Computed values

1. alpha-quartz SiO2 (P3_221, No. 154), Si-site As: DD-RSH-CAM d_min(As–O), q = +1 1.64 Å, As displacement from the ideal lattice site, charge state +1 0.00 Å, d_min(As–O), q = -1 1.77 Å, As displacement from the ideal lattice site, charge state -1 0.45 Å
2. reaction Co(acac)2(g) + SiHCl3(g) → CoSi(s) + 2/3 CH2CCHCCH(g) + 4/3 C2H4(g) + 4 CO(g) + 2 H2(g) + 3 HCl(g), acac: acetylacetonate: ωB97M-V with measured sublimation enthalpies and rev-vdW-DF2's formation energy of the solid (remark: this method missed its lab check) ΔH(298 K) of reaction 8.33 eV
3. o-HfO2 (Pca2_1, No. 29), Hf-site Ir: r2SCAN meta-GGA (remark: this charge state isn't settled) Bader charge on Ir for defect charge state q = +1 2.04 e
4. the reaction N2H4* → NH2NH* + H* on N/Ti-terminated TiN(100): harmonic transition-state theory on optB88-vdW//rev-vdW-DF2 (remark: the same calculation in rev-vdW-DF2 missed its lab check on barriers) log10 of the rate constant of the forward reaction in s⁻¹ at 200 °C 6.1, log10 of the rate constant of the forward reaction in s⁻¹ at 300 °C 7.2, log10 of the rate constant of the forward reaction in s⁻¹ at 400 °C 8.0, 300 °C reverse rate constant per site at unit coverages, log10(k/s⁻¹) 7.5, log10 of the probability of reaction per surface impingement from the gas at 300 °C -0.6
5. Mo((CH3)3CN)2(N(CH3)2)2 adsorbed on Mo(110) precovered with 9.1 O per nm², 1.75 nm² cell: r2SCAN+rVV10//rev-vdW-DF2 (remark: the same calculation in rev-vdW-DF2 missed its lab check on clean surfaces; the layer rearranges into a higher form than its reference, and a lower one may exist) E_ads (negative if bound) -3.53 eV, ΔE_ads relative to the clean surface (positive = weaker adsorption) 1.74 eV
6. CuCl2 surface with (001) orientation, ligand transfer Cl* + H(Me2amd) → Me2amd* + HCl (Me2amd = N,N'-dimethylacetamidinate), which hands Me2amd to a top Cu atom (originally bonded to 4 Cl), surface unit cell of 1.67 nm²: rev-vdW-DF2//r2SCAN+rVV10 (remark: r2SCAN+rVV10 missed its lab check on barriers; a higher saddle may lie on the way; a lower magnetic state may exist; a lower path may exist; a surface atom is also pulled from its site; its electronic state is in doubt; the saddle may be that of another motion) Ea from the adsorbed state 1.69 eV, apparent activation barrier relative to the separated reactants 0.93 eV, Ea,rev (from the adsorbed products) 0.09 eV
7. InGaZnO4 (amorphous), O atom (bonded to 1 In, 2 Ga and 1 Zn; 2.70 Å from the defect) at an O vacancy (charge 0; the missing O was bonded to 1 In, 1 Ga and 1 Zn; nearest metals Zn at 1.6 Å, Ga at 1.9 Å, In at 1.9 Å, Ga at 2.6 Å and Ga at 3.0 Å): HSE06 on r2SCAN geometries (remark: such values missed their lab check; a learned potential made the glass) C_Q(¹⁷O) -3.94 MHz
8. clean (0001) surface of ruthenium, reaction HfCp(NMe2)3 → C11H22HfN3* + H* (by C-H scission; HfCp(NMe2)3 = (cyclopentadienyl)tris(dimethylamido)hafnium) at a full inhibitor layer of pivalic acid (bound by tBuCOOH → C5H9O2* + ½ H2; 3.8 per nm²), cell footprint 1.57 nm², gas pressure set to 10 Pa: transition-state theory on r2SCAN+rVV10 (remark: not checked against measurements; with estimated vibrations) Arrhenius activation energy for reaction from the adsorbed state (250 °C) 1.84 eV, lg(A/s⁻¹) for the forward reaction of the adsorbed reactant, T = 250 °C 8.4, log10 of the rate constant from the adsorbed state in s⁻¹ at 250 °C -9.4, log10 of the probability of reaction per gas-surface collision at 250 °C -23.4